An ordered monolayer of C6H6O (R-OH → RO* + H*, R = phenyl, H* on a surface anion) on clean AlN(10-10) (3.24 × 10¹⁴ molecules/cm², 1 per cell) was studied in r2SCAN+rVV10 on rev-vdW-DF2 geometries (remark: not checked against measurements), where its SAM formation energy per molecule vs the unfunctionalized surface and gas-phase precursor (negative if exothermic) equals -4.17 eV. a one-layer CuYP2Se6 sheet adopting the CuInP2S6 structure (with the ferroelectric distortion removed, cell fully relaxed) was studied in r²SCAN (remark: not checked against measurements), where its E − E_polar equals 101.08 meV per 10-atom cell. Within PBEsol ΔSCF on r2SCAN+rVV10 geometries, a Si atom (bonded to 3 Cl and Si, and to N of the surface; one of 2 alike) of intact adsorbed Si2Cl6 on β-Si3N4 (0001) surface without adsorbates (coverage = 0.67/nm2) (remark: not checked against measurements; the surface is metastable, as it has a lower form; partly dissociated, with a bond stretched by over 18%; at best metastable, as a reacted form is lower) is found to have a Si 2p3/2 core-level shift (CLS) from the line of Si with bonds to 3 Cl and to Si in gas-phase Si2Cl6 of -1.44 eV. Within RPBE//rev-vdW-DF2, AlCl2I(ads) → AlClI(ads) + Cl(ads) on Al/Cu-terminated η2-CuAl(001) in the b < c < a axis setting (remark: the saddle is mainly another motion than the bond's breaking) is found to have an activation energy from the adsorbed reactant of 0.43 eV and a transition-state energy relative to the gas-phase reactant of -0.96 eV. The reaction Si-O + HF → Si-F + H-O of one molecule with one Si-O bond in vitreous CaMgSi2O6 (for a representative 1.67 Å bond between the Si under attack (bound to 4 O) and the leaving-group O (bound to 2 Si and 1 Ca, at 88° and 111° to the bond)) was studied in r2SCAN+rVV10 (remark: not checked against measurements; a learned potential made the glass; other bonds change too; the search is unsure in glasses with a metal), where its initial-state energy (molecule next to the bond) referenced to the free gas and the bare glass equals -0.77 eV. Within r²SCAN, in-plane S diffusion at the Rh(111)/TiN(111) coincidence interface (N-terminated TiN) (16:13 supercell match, relative rotation 13.9°, with the strain (-0.4% and -0.4%) applied to TiN) (remark: this method missed its lab check; an idealized interface) is found to have an E_m(S_Rh–V_Rh) along [-101] of 1.33 eV and an E_m(S_Rh–V_Rh) along [1-21] of 1.33 eV. Within harmonic transition-state theory on optB88-vdW//rev-vdW-DF2, Hf(CH3O)* + H* → Hf* + CH3OH* on Hf/N-terminated HfN(100) (remark: the same calculation in rev-vdW-DF2 missed its lab check on barriers; the saddle is only one stage's, and another may be higher; DFT didn't follow the whole path) is found to have a log10 of the forward rate coefficient in s⁻¹ per surface site at 200 °C, for unit coverages of the reactants of -15.8, a log10 of the forward rate coefficient in s⁻¹ per surface site at 300 °C, for unit coverages of the reactants of -10.8, a log10 of the forward rate coefficient in s⁻¹ per surface site at 400 °C, for unit coverages of the reactants of -7.3 and a log10 of the site-normalized backward rate constant in s⁻¹ at unit coverages, 300 °C of 10.6. Mo_In–Al_In in bixbyite indium oxide (Ia-3) (charge +1, spin 1, on the In site with 6 O at a mean 2.18 Å and the In site with 6 O at a mean 2.19 Å, about C1 symmetry, nucleus: In with 6 O at 2.16 to 2.28 Å, 3.38 Å from the atom with the most spin) was studied in r2SCAN on HSE06 geometries (remark: the isotropic part lacks core polarization), where its Fermi contact hyperfine parameter a of ¹¹⁵In equals 157 MHz and its anisotropic ¹¹⁵In hyperfine interaction constant b (A∥ = a + 2b) equals 1.73 MHz.